Calculations on monoclinic Ga3AlSb4 (Cm) with DFT-r2SCAN yield a θ_D from the mean sound velocity of 275.4 K.
With PW91, we obtain for a slab cut parallel to the (0001) plane of Re3Ni (~9 Å thick, outermost Ni replaced by Pd) a density of states within about 0.2 eV of the Fermi energy of 0.600 states/eV per atom.
Calculations on RbKHgO2 (Cmcm) with PBE+D3(BJ) (remark: doubtful: it includes the strain energy of another functional's geometry) yield a ΔH_mix relative to K2HgO2 (I4/mmm) and Rb2HgO2 (I4/mmm) of 7.270 meV per atom.
Calculations on tetragonal Ti2HfCN2 (I4/mmm) with PET-OMAD-S (machine-learned potential) yield an E_form of -1.60 eV/atom.
Calculations on monoclinic Pt5PdSi3(100) (C2) (18.4-Å-thick slab) with DFT-r2SCAN (remark: doubtful: it includes the strain energy of another functional's geometry) yield a γ_surf of 1.51 J/m².
Measurements on ScCd3 (P63/mmc) find a = 6.33 Å (Ni3Sn type). With DFT-PBE, we obtain for hexagonal ScCd3 (P6_3/mmc) a lattice parameter a of 6.409 Å, a c of 4.895 Å, a mass per unit volume of 7.290 g/cm^3, an average nearest-neighbor distance of 3.067 Å and a shortest interatomic contact of 3.067 Å.
With DFT-r2SCAN, we obtain for monoclinic AgPt3Au2 (C2) a V/N of 16.3 Å^3/atom.
With DFT-PBE, we obtain for orthorhombic Mg6Zn5In (Imm2) (remark: doubtful: the cell and its end members may not have kept one structure) a ΔH_mix relative to MgIn (P-6m2) and MgZn (P-6m2) of -5.242 meV per atom.